MnFeB2 [Amm2, orthorhombic] by DFT-PBEsol -> frequency of the lowest Γ-point optical mode (negative values denote imaginary frequencies) 253.7 cm⁻¹
FeIr4Zn, (110) film, about 8 Å thick, with Mn for the outermost Fe by DFT-PBEsol -> average nearest-neighbour interatomic distance 2.584 angstrom, vertical height h between the lowest and highest atoms 6.130 angstrom, nearest-neighbour separation between a substitutional atom and the host film 2.592 angstrom
Y3NiIn3Si2 [P31m, trigonal], neutral Si self-interstitial (Si_i), 27 atoms per supercell, pure elements as reference by DFT-r2SCAN -> defect formation energy 2.6 eV
AlBiO4 [Cmmm], (100) surface, 6.5 Å film by vdW-DF3-opt2 (remark: doubtful: it includes the strain energy of another functional's geometry) -> surface energy γ 1.4 J/m²